Computed values

- clean monoclinic HfO₂(1̄11) surface, surface Hf atom (bonded to 6 O, and to S of the adsorbate; 1.3 Å below the adsorbate-free surface's top heavy atom) beside reacted MeSH (split into CH3S (on Hf) and H (on O)), surface concentration Γ = 0.76 nm⁻²: r2SCAN ΔSCF on r2SCAN+rVV10 geometries (remark: its lab check passed, but had no case like this; other products may be lower; less sure for a transition metal in a compound) Hf 4f7/2 CLS relative to the substrate component -0.12 eV, Hf 4f7/2 core-level shift excluding final-state screening, relative to the same line of the substrate -0.08 eV, final-state relaxation term in BE(Hf 4f7/2) − BE(substrate Hf 4f7/2) -0.04 eV